First-principles data

Q: What does HSEsol give for GeSe₂S [No. 33]?
A: The ΔE_f is -0.2 eV/atom.

Task: estimate the PBEsol+DMFT at 600 K with J = 0.55 eV and a fixed double counting, paramagnetic result for Ti3CrO [Pm-3m] (j: 0.55, double counting: fixed, bands: pbesol, kelvin: 600).
Answer: E_g (DMFT, paramagnetic) 0.0 eV, m*/m_DFT from DMFT 1.84, γ per formula unit (DMFT) 33.2 mJ/(mol K²), largest PM-state long-lived site magnetic moment along one axis calculated with DMFT 1.46 Bohr magnetons and maximum DMFT instantaneous local moment √⟨m_z²⟩ 2.51 Bohr magnetons

Q: What does r2SCAN give for the (101) facet of Be₂CO₄ [No. 122] (remark: may be polar)?
A: The specific surface energy is 1.9 J/m2.

Task: estimate the r2SCAN+rVV10 result for Bi₅Ru₃ [No. 147].
Answer: ΔE_f 0.1 eV/atom

Q: What does HSE06 give for Re₃SiAs₆ [No. 139]?
A: The computed band gap is 0.6 eV.

Q: What does r2SCAN+rVV10 give for Ti2SiN4 [P21/c]?
A: The ΔE_f is -1.6 eV/atom.

Q: What does r2SCAN give for Ru₅Co [No. 187]?
A: The volume is 13 Å^3/atom.

Task: estimate the HSE06 result for Li₁₃Mn₄P₇O₁₂ [No. 121].
Answer: computed lowest direct bandgap 2.46 eV, ρ 2.70 g/cm³ and formation energy ΔE_cp relative to the most competing phases 45 meV per atom

Q: What does r2SCAN give for Al₂PbO₄ [No. 40]?
A: The compression modulus is 74 GPa.

Task: estimate the r2SCAN result for Al₂Fe₂Mn [No. 107].
Answer: volume 13 Å^3/atom

Task: estimate the r2SCAN result for HfMn₃SrN₅ [No. 160].
Answer: computed band gap 0.0 eV

Q: What does r2SCAN+U give for MnBiTeO₆ [No. 14]?
A: The compression modulus is 113 GPa.